Crystal  System  Method  Remark  Adsorption energy for molecular (undissociated) adsorption, negative if favorable [eV]
amorphous SiO2 with 4.1 OH per 100 Å² of surface  trichloro(cyclopentadienyl)hafnium adsorbed on a full inhibitor layer of acetic acid (bound by AcOH + OH* → C2H3O2* + H2O; 3.4 per nm²), less one molecule per cell,, supercell area of 1.45 nm²  rev-vdW-DF2//r2SCAN+rVV10  not checked against measurements; one patch of a glass that a learned potential made; the slab has a lower form  -0.78